HSE06 ΔSCF on r²SCAN+rVV10 geometries run on hydroxylated m-ZrO2(-111) at a bridging OH coverage of 4.5 nm⁻², Zr atom (in C9H24N3Zr; bonded to 3 N, and to 2 O of the surface) of the adsorbed product of the step O-H* + Zr(NEtMe)4 → O-Zr(NEtMe)3* + HNEtMe, surface coverage 0.75 nm⁻² (remark: its lab check passed, but had no case like this; the product may have lower forms; less sure for a transition metal in a compound) finished: zirconium 3d5/2 core-electron binding energy shift (ΔCEBE) from the same level in the substrate = -0.85 eV